DFT results

[PBEsol (partly with r2SCAN force constants) + T-matrix and Boltzmann transport] beta-Si3N4 in No. 176, Mn atom occupying a Si lattice site (Mn_Si), q = -2, S = 5/2, n_def = 1×10²⁰ cm⁻³, without phonon–carrier scattering, orientational average (remark: the same calculation in r2SCAN missed its lab check on dopants that give free carriers; the defect's scattering is probably a little low; leaves out scattering by the defect's spin or reorientation; may not be converged in the phonon mesh; this method makes the pure crystal's conductivity far too high): phonon heat conductivity at a temperature of 200 K = 84.5 W/m-K, phonon heat conductivity at a temperature of 400 K = 49.5 W/m-K, phonon heat conductivity at a temperature of 600 K = 36.4 W/m-K
[transition-state theory on rev-vdW-DF2//r2SCAN+rVV10] amorphous SiO2 with 4.1 OH per nm², reaction [C2H2N3]* + HfCl4 → Cl* + [C2H2N3]HfCl3 at a full inhibitor layer of 1,2,4-triazole (bound by triazole + OH* → C2H2N3* + H2O; 3.4 per nm²), less one molecule per cell,, 1.45 nm² cell, gas at 10 Pa (remark: not checked against measurements; one patch of a glass that a learned potential made; the slab has a lower form; with estimated vibrations): log10 of the net turnover frequency in s⁻¹ at 150 °C, neglecting competing reactions = -5.4, log10 of the net turnover frequency in s⁻¹ at 250 °C, neglecting competing reactions = -2.6, log10 of the net turnover frequency in s⁻¹ at 350 °C, neglecting competing reactions = -2.4
[RPBE on r2SCAN+rVV10 geometries] one Mo atom on free-standing monolayer 1H-MoSe2 with one Mo vacancy (remark: not checked against measurements; leaving the opening costs more): penetration barrier through the sheet from the most stable site = 7.61 eV
[hybrid DFT (HSE06)] monoclinic HfO2 in P21/c, interstitial Ag, net spin 0 μB at charge +3 and 1 μB at charge +2 (remark: from an extrapolated curve; such barriers missed their lab check, and real ones can be far lower): classical electron-capture energy barrier from the crossing of the configuration-coordinate curves, initial charge +3 = 2.21 eV
[optB86b-vdW on r2SCAN geometries] MoN in No. 62, W atom occupying a Mo lattice site (W_Mo), chemical-potential range limited by precipitation of the pure elements or by vacancies forming spontaneously, without other compounds as competing phases (remark: not checked against measurements; the perfect host can distort, which makes this less sure): solution energy of W under Mo-rich conditions, relative to bulk W = 0.36 eV, solution energy of W under N-rich conditions, relative to bulk W = -0.71 eV
[rev-vdW-DF2//r2SCAN+rVV10] amorphous Al2O3 with 7.2 OH per nm², reaction PH2(tBu) → PH(tBu)* + H* (PH2(tBu) = (tert-butyl)phosphine), 1.11 nm² cell (remark: not checked against measurements; one patch of a glass that a learned potential made; the slab has a lower form): reaction energy from the separated reactants to the adsorbed products = 1.19 eV
[one-shot HSE06 on r2SCAN+rVV10 orbitals and geometries] a free-standing (110) film of 8 cation layers cut from monoclinic (P21/c) ZrO2, with 5 H2O taken up on each face per 39 Å² cell (remark: this method missed its lab check; some molecules are loosely bound and turn easily; sensitive to the arrangement of H; the k-mesh can miss a band edge): bulk-referenced ionization potential (average of the two surfaces) = 7.49 eV
[r2SCAN+rVV10] borosilicate glass with a 4:15 molar ratio of boron to silicon (model composition Si30B8O72), one H2 molecule, lowest-energy solute site in one amorphous cell, centred 3.18 Å from the nearest atom of the solute-free host, minimum solute–host separation r(H–O) = 2.86 Å (remark: not checked against measurements; the glass is a bond-switching model): dissolution energy (referenced to the free gas, negative if favorable) = -0.14 eV, ZPE correction to the solution energy = 0.04 eV